[r²SCAN+rVV10] ordered InAs0.2P0.8 (I-4, No. 82), temperature: 300: lattice thermal conductivity along c at 300 K by the Boltzmann equation in r2SCAN = 36.51 W/(m K)
[DFT-r2SCAN] SiO2 (I-42d, No. 122): density = 2.37 g/cm³, energy above competing phases = 26 meV/atom; vs measured: SiO2 (phase not stated): density 2.65 g/cm³ (crystalline)
[DFT-r2SCAN] ordered Sn0.25Ge0.75B3 (Imm2, No. 44): net magnetic moment = 0.00 μB/atom
[DFT-r2SCAN] ScSbS3 (P21/m, No. 11): volume = 24.1 Å³/atom
[r²SCAN+U] ScCm7Mo6O30 (R-3, No. 148): density = 8.49 g/cm³, energy above competing phases = 25 meV/atom
[r²SCAN+rVV10] Cd2Sn2SbP3 (C2, No. 5), (201)-oriented surface: surface energy = 0.70 J/m2
[Boltzmann equation in r²SCAN] La2YGa3Al2O12 (I41/acd, No. 142), temperature: 300: mean lattice thermal conductivity at 300 K by the Boltzmann equation in r2SCAN = 6.87 W/(m K), lattice thermal conductivity in r2SCAN at 300 K in the worst direction = 6.60 W/(m K), ratio of the best direction's lattice thermal conductivity to the worst's at 300 K by the Boltzmann equation in r2SCAN = 1.14, mean width of the phonons, as a share of their frequency, at 300 K by the Boltzmann equation in r2SCAN = 1.63 %, share of the lattice thermal conductivity that is tunnelling between modes at 300 K by the Boltzmann equation in r2SCAN = 10.78 %
[DFT-r2SCAN] Cd2Hf7O16 (R-3): static dielectric constant = 25.2